Within r2SCAN+rVV10, (dimethylamino)trimethylsilane adsorbed on α-cristobalite SiO$_2$(101) with 4.9 Q³ silanols per nm² (1.63 nm² surface unit cell) is found to have a shortest distance from the molecule's N to the surface's H of 1.57 Å and a net Bader charge of the adsorbed molecule of 0.11 e.